Computed values

## ZrTiGa2 in P4/mmm
r²SCAN results
volume-normalized absorption cross section of a small nanosphere in water (400–700 nm): 14 μm²/μm³
volume-normalized absorption cross section of a small nanosphere in water (700–1350 nm): 5.7 μm²/μm³

## NiN2S2 in C2/m
HSE results
calculated E_gap: 1.1 eV

## Ca2NiSi in Amm2
r²SCAN results
reflectance at 450 nm: 34 %
reflectance at 550 nm: 40 %
reflectance at 633 nm: 48 %
reflectance at 650 nm: 48 %

## SrZn2Si2 in I4/mmm
r²SCAN results
Zn NQCC (absolute value): 7.77 MHz
highest-frequency Zn NQR line: 2.33 MHz
Si-site V_zz: 1.93 ×10²¹ V/m²
η of the EFG at Si: 0.00